Compound	Symmetry	Case	Method	Remark	Result
In2BiSbSe4	P2/m, monoclinic	under biaxial strain of +1.6% in the (001) plane	DFT-LDA	without LO-TO splitting	maximum zone-center phonon frequency (no LO-TO splitting) 136 cm-1
PtPbBiO6	P312	+1.2% biaxial strain in the (0001) plane	SevenNet-0 (machine-learned potential)	-	strain energy 2.220 meV atom⁻¹; average in-plane stress (σxx + σyy)/2 (tensile > 0) 1.935 GPa